| Crystal | Theory | Remark | Adsorption energy of the last O atoms [eV] | Mean O adsorption energy [eV] |
|---|---|---|---|---|
| oxygen adlayer formed by exposing Pt(111) to 1 langmuirs of O₂ at 350 K | r2SCAN (VASP) | - | -1.20 | -1.20 |
| oxygen adlayer formed by exposing Ti(0001) to 100 langmuirs of O₂ at 300 K | r2SCAN (VASP) | - | -5.38 | -5.98 |
| O adsorbed on monolayer Pt on Ir(111) after exposure to 3 L of O₂ at 400 K | r2SCAN (VASP) | - | -0.73 | -0.66 |
| oxygen on a monolayer of Pt on Ru(0001), after 3 L of O2 at 350 K | PET-MAD (a learned potential) | - | -0.79 | -1.24 |
| oxygen on Co(0001), after 3 L of O2 at 350 K | the mean of r2SCAN and BEEF-vdW | a bulk oxide is more stable | -2.20 | -2.55 |
| oxygen on Mo(110), after 300 L of O2 at 600 K | BEEF-vdW (VASP) | - | -3.06 | -3.61 |
| O adsorbed on monolayer Rh on Ru(0001) after exposure to 250 L of O₂ at 200 K | r2SCAN (VASP) | - | -1.16 | -1.84 |
| oxygen on Rh(111), after 30 L of O2 at 200 K | the mean of r2SCAN and BEEF-vdW | - | -1.39 | -1.78 |
| oxygen adlayer formed by exposing Nb(110) to 33.6 langmuirs of O₂ at 450 K | r2SCAN (VASP) | - | -4.67 | -4.90 |
| oxygen adlayer formed by exposing Al(111) to 30 langmuirs of O₂ at 450 K | r2SCAN (VASP) | - | -5.05 | -5.00 |
| oxygen adlayer formed by exposing Zr(0001) to 34.5 langmuirs of O₂ at 450 K | r2SCAN (VASP) | - | -6.12 | -6.21 |
| oxygen adlayer formed by exposing V(110) to 870 langmuirs of O₂ at 250 K | r2SCAN (VASP) | - | -2.68 | -4.55 |
| oxygen adlayer formed by exposing Os(0001) to 1000 langmuirs of O₂ at 250 K | the mean of r2SCAN and BEEF-vdW | - | -1.77 | -2.13 |
| oxygen adlayer formed by exposing Ni(111) to 50 langmuirs of O₂ at 300 K | r2SCAN (VASP) | - | -1.40 | -2.24 |
| oxygen adlayer formed by exposing Ir(111) to 100 langmuirs of O₂ at 300 K | the mean of r2SCAN and BEEF-vdW | a bulk oxide is more stable | -0.73 | -1.38 |
| oxygen adlayer formed by exposing W(110) to 4.6 langmuirs of O₂ at 300 K | BEEF-vdW (VASP, hop ceiling: 0.2, runs: 64) | - | -3.60 | -3.83 |
| O adsorbed on monolayer Rh on Ir(111) after exposure to 30 L of O₂ at 200 K | BEEF-vdW (VASP) | - | -1.34 | -1.58 |
| oxygen on Ru(0001) at +2% strain, after 14 L of O2 at 400 K | BEEF-vdW (VASP) | - | -1.86 | -2.32 |
| O adsorbed on monolayer Mo on W(110) after exposure to 30 L of O₂ at 400 K | r2SCAN (VASP) | - | -4.20 | -4.34 |
| oxygen on Cu(111), after 1000 L of O2 at 250 K | r2SCAN (VASP) | - | -1.71 | -1.77 |
| oxygen on a monolayer of Pd on Au(111), after 1 L of O2 at 700 K | the mean of r2SCAN and BEEF-vdW | - | -1.39 | -1.36 |
| oxygen on a monolayer of Rh on Pt(111), after 7 L of O2 at 600 K | r2SCAN (VASP) | - | -2.70 | -2.68 |
| oxygen adlayer formed by exposing Pd(111) to 1 langmuirs of O₂ at 700 K | BEEF-vdW (VASP) | - | -1.22 | -1.24 |
| O adsorbed on monolayer Pd on Ru(0001) after exposure to 1 L of O₂ at 700 K | BEEF-vdW (VASP) | - | -0.62 | -0.61 |